Computed values

- Ca4PtAu, (101) film, slab thickness ca. 12 Å, Miller indices {111} in the underlying cubic lattice, Mg substitution at the outermost Ca positions: HSE06 hybrid DFT calculated energy gap 0.00 eV
- LaScGa2 (1 1 0) in Fm-3m, thickness t = 7.5 Å: r2SCAN meta-GGA calculated energy gap 0.00 eV
- Ba2NiCu in R3m: HISS calculated energy gap 0.00 eV
- ordered MnAs0.5Sb0.5 (11-20) in P-6m2, thickness t = 7.5 Å: HISS calculated energy gap 0.00 eV
- Sb4S2SeTe3 in Cm, sheet, layer count 1: HISS+SOC calculated energy gap 1.17 eV
- Nb4W5 in I4/mmm, (100) surface, 14.4 Å film: DFT (PBEsol) calculated energy gap 0.00 eV
- Fe2PtAl3 (1 1 0) in P4/mmm, thickness t = 8.2 Å: SOGGA calculated energy gap 0.00 eV
- Ba2Sr2Zn, (001) film, about 13 Å thick (on the ordered crystal's own axes), with Eu for the outermost Sr: HSE06 hybrid DFT calculated energy gap 0.00 eV